DFT results

orthorhombic CaY2Te3 in Immm, orthorhombic
functional: r2SCAN+rVV10, for the best-conducting or the mean polarisation
energy of the lowest-lying plasmon mode for the most conducting or the mean polarization: 1.81 eV

NaPdAg6 in Fm-3m, wavelength: 633, thickness: 10
functional: r2SCAN, for the best-conducting or the mean polarisation
energy of the lowest-lying plasmon mode for the most conducting or the mean polarization: 7.67 eV

rhombohedral Pd2SnTe3Se3 in R3, rhombohedral
functional: r2SCAN+rVV10, for the best-conducting or the mean polarisation
remark: above a zero of ε1 at 0.34 eV that is too damped to count
energy of the lowest-lying plasmon mode for the most conducting or the mean polarization: 18.84 eV

hexagonal AgTa3S6 in P-62m, hexagonal
functional: r2SCAN, for the best-conducting or the mean polarisation
energy of the lowest-lying plasmon mode for the most conducting or the mean polarization: 1.04 eV

tetragonal SrPdGe3 in I4mm, tetragonal
functional: r2SCAN, for the best-conducting or the mean polarisation
energy of the lowest-lying plasmon mode for the most conducting or the mean polarization: 14.10 eV

monoclinic Ag4TeS7 in Pm, monoclinic
functional: r2SCAN, for the best-conducting or the mean polarisation
energy of the lowest-lying plasmon mode for the most conducting or the mean polarization: 2.05 eV

orthorhombic LiZnAl in Imma, orthorhombic
functional: r2SCAN, for the best-conducting or the mean polarisation
energy of the lowest-lying plasmon mode for the most conducting or the mean polarization: 12.78 eV